Simulation summary

compound & space group & method & remark & result \\
\hline
NiPtGeSi & P2$_1$ & PBE & - & mean atomic volume 14.4 A^3/atom \\
Cs3BrI2 & P4/mmm & LDA & without LO-TO splitting & top zone-centre optical mode 98 cm-1 \\